Calculated properties

A defect pair of Ta at the Hf position and Lu at the Hf position in monoclinic hafnium(IV) oxide [P21/c] (charge -1, spin 1/2, about C1 symmetry, nucleus: O with 1 Hf at 2.00 Å, 1 Ta at 2.02 Å and 1 Lu at 2.25 Å, 2.02 Å from the atom with the most spin) was studied in DD-PBE0 on HSE06 geometries, where its isotropic ¹⁷O hyperfine constant A_iso equals 4.53 MHz, its anisotropic part b of the ¹⁷O hyperfine interaction (A∥ = a_iso + 2b) equals -3.72 MHz, its e²qQ/h for ¹⁷O equals -1.83 MHz and its integrated spin magnetization in the atom's Voronoi volume equals 0.039 electrons. Within DD-PBE0 on HSE06 geometries, Co at the Y position in cubic yttrium sesquioxide (charge +2, spin 3, on the Y site with 6 O at a mean 2.28 Å, about C1 symmetry, nucleus: O with 4 Y at 2.20 to 2.37 Å, 5.39 Å from the atom with the most spin) (remark: a lower, rearranged state exists) is found to have an isotropic ¹⁷O hyperfine constant A_iso of -1.96 MHz, an anisotropic part b of the ¹⁷O hyperfine interaction (A∥ = a_iso + 2b) of -1.64 MHz, an e²qQ/h for ¹⁷O of 0.93 MHz and an integrated spin magnetization in the atom's Voronoi volume of 0.056 electrons. A defect pair of K at an interstitial site and C at the O position in alpha-quartz silicon(IV) oxide (charge +1, spin 1, about C1 symmetry, nucleus: O with 2 Si at 1.62 to 1.63 Å and 1 K at 3.21 Å, 2.74 Å from the atom with the most spin) was studied in r2SCAN on HSE06 geometries (remark: in a test radical the isotropic part was over 25% off the all-electron value), where its isotropic ¹⁷O hyperfine constant A_iso equals -13.8 MHz and its anisotropic part b of the ¹⁷O hyperfine interaction (A∥ = a_iso + 2b) equals -1.84 MHz. Cr at the Ge position in rutile germanium(IV) oxide (charge +1, spin 1/2, about D2h symmetry, nucleus: O with 3 Ge at 1.87 to 1.92 Å, 3.34 Å from the atom with the most spin, mean of 4 alike) was studied in r2SCAN on HSE06 geometries (remark: in a test radical the isotropic part was over 25% off the all-electron value), where its isotropic ¹⁷O hyperfine constant A_iso equals -0.61 MHz and its anisotropic part b of the ¹⁷O hyperfine interaction (A∥ = a_iso + 2b) equals -0.25 MHz. Within r2SCAN on HSE06 geometries, Te at the O position in zinc monoxide (ZnO) (charge +1, spin 1/2, about C1 symmetry, nucleus: O with 4 Zn at 1.95 to 2.01 Å, 3.18 Å from the atom with the most spin) (remark: in a test radical the isotropic part was over 25% off the all-electron value) is found to have an isotropic ¹⁷O hyperfine constant A_iso of -28.6 MHz and an anisotropic part b of the ¹⁷O hyperfine interaction (A∥ = a_iso + 2b) of -14.9 MHz. Within PBEsol on HSE06 geometries, Au at the Al position in alpha-aluminum(III) oxide [R-3c] (charge -1, spin 1/2, about C1 symmetry, nucleus: O with 3 Al at 1.82 to 1.95 Å and 1 Au at 2.28 Å, 2.28 Å from the atom with the most spin) is found to have an isotropic ¹⁷O hyperfine constant A_iso of -42.6 MHz, an anisotropic part b of the ¹⁷O hyperfine interaction (A∥ = a_iso + 2b) of -17.3 MHz, an e²qQ/h for ¹⁷O of 1.86 MHz and an integrated spin magnetization in the atom's Voronoi volume of 0.105 electrons. Fe at the Hf position in tetragonal hafnium(IV) silicate (HfSiO4) [I41/amd] (charge -1, spin 5/2, about D2d symmetry, nucleus: O with 1 Si at 1.61 Å, 1 Hf at 2.06 Å and 1 Fe at 2.32 Å, 2.32 Å from the atom with the most spin, mean of 4 alike) was studied in PBEsol on HSE06 geometries, where its isotropic ¹⁷O hyperfine constant A_iso equals -6.63 MHz, its anisotropic part b of the ¹⁷O hyperfine interaction (A∥ = a_iso + 2b) equals -3.11 MHz, its e²qQ/h for ¹⁷O equals -2.50 MHz and its integrated spin magnetization in the atom's Voronoi volume equals 0.084 electrons. A defect pair of Zn at the Ga position and Al at the Ga position in monoclinic gallium sesquioxide (charge 0, spin 1/2, on the Ga site with 4 O at a mean 1.84 Å and the Ga site with 6 O at a mean 2.00 Å, about C1 symmetry, nucleus: O with 1 Ga at 1.91 Å, 1 Al at 1.96 Å and 1 Zn at 2.03 Å, with the most spin) was studied in DD-PBE0 on HSE06 geometries, where its isotropic ¹⁷O hyperfine constant A_iso equals -66.0 MHz, its anisotropic part b of the ¹⁷O hyperfine interaction (A∥ = a_iso + 2b) equals -116 MHz, its e²qQ/h for ¹⁷O equals -10.7 MHz and its integrated spin magnetization in the atom's Voronoi volume equals 0.745 electrons. Within DFT-HSE06, Ru on Zr's site in monoclinic ZrO2 [P21/c] (charge 0, spin 1, about C1 symmetry, nucleus: O with 1 Ru at 2.06 Å and 3 Zr at 2.18 to 2.31 Å, 2.06 Å from the atom with the most spin) is found to have an isotropic ¹⁷O hyperfine constant A_iso of -5.63 MHz, an anisotropic part b of the ¹⁷O hyperfine interaction (A∥ = a_iso + 2b) of 3.52 MHz, an e²qQ/h for ¹⁷O of -2.73 MHz, an asymmetry of the EFG tensor of 0.21, an integrated spin magnetization in the atom's Voronoi volume of 0.074 electrons and a s contribution to the site's PAW-sphere spin magnetisation of 0.002 electrons. Si on C's site next to interstitial O in 4H-SiC [P63mc] (4H polytype, charge +1, spin 1/2, on the quasi-cubic site of C, about C1 symmetry, nucleus: O with 3 Si at 1.63 to 1.96 Å, part of the defect, 1.63 Å from the atom with the most spin) was studied in PBEsol on HSE06 geometries (remark: this charge is never the stable one), where its isotropic ¹⁷O hyperfine constant A_iso equals -58.9 MHz, its anisotropic part b of the ¹⁷O hyperfine interaction (A∥ = a_iso + 2b) equals -10.4 MHz, its e²qQ/h for ¹⁷O equals 5.12 MHz and its integrated spin magnetization in the atom's Voronoi volume equals 0.072 electrons. A defect pair of Ti at the In position and N at the O position in c-diindium trioxide (charge +1, spin 1/2, on the In site with 6 O at a mean 2.19 Å, about C1 symmetry, nucleus: O with 3 In at 2.12 to 2.25 Å and 1 Ti at 2.14 Å, 2.58 Å from the atom with the most spin) was studied in DD-PBE0 on HSE06 geometries (remark: this charge is never the stable one), where its isotropic ¹⁷O hyperfine constant A_iso equals -32.0 MHz, its anisotropic part b of the ¹⁷O hyperfine interaction (A∥ = a_iso + 2b) equals -16.0 MHz, its e²qQ/h for ¹⁷O equals -2.07 MHz and its integrated spin magnetization in the atom's Voronoi volume equals 0.094 electrons. Within r2SCAN on HSE06 geometries, a defect pair of an O vacancy and N at the O position in magnesium monoxide (MgO) (charge +2, spin 1/2, about C2 symmetry, nucleus: O with 6 Mg at 2.06 to 2.18 Å, 2.89 Å from the atom with the most spin, mean of 2 alike) (remark: in a test radical the isotropic part was over 25% off the all-electron value) is found to have an isotropic ¹⁷O hyperfine constant A_iso of -6.29 MHz and an anisotropic part b of the ¹⁷O hyperfine interaction (A∥ = a_iso + 2b) of -5.19 MHz. Within r2SCAN on HSE06 geometries, a defect pair of Si at the Hf position and La at the Zr position in hafnium zirconate (HfZrO4) [Pc] (polar orthorhombic phase, Hf and Zr in alternate (001) planes, charge 0, spin 1/2, about C1 symmetry, nucleus: O with 2 Hf at 2.09 to 2.22 Å, 1 O at 2.19 Å and 1 Zr at 2.20 Å, 2.19 Å from the atom with the most spin) (remark: a lower, rearranged state exists; in a test radical the isotropic part was over 25% off the all-electron value) is found to have an isotropic ¹⁷O hyperfine constant A_iso of -80.0 MHz and an anisotropic part b of the ¹⁷O hyperfine interaction (A∥ = a_iso + 2b) of -58.8 MHz. A defect pair of Zr at the La position and Hf at the La position in hexagonal lanthanum sesquioxide (charge +1, spin 1/2, about Cs symmetry, nucleus: O with 1 Zr at 2.07 Å and 3 La at 2.40 to 2.44 Å, 2.07 Å from the atom with the most spin, mean of 2 alike) was studied in PBEsol on HSE06 geometries (remark: this charge is never the stable one), where its isotropic ¹⁷O hyperfine constant A_iso equals -0.78 MHz, its anisotropic part b of the ¹⁷O hyperfine interaction (A∥ = a_iso + 2b) equals -3.67 MHz and its integrated spin magnetization in the atom's Voronoi volume equals 0.059 electrons.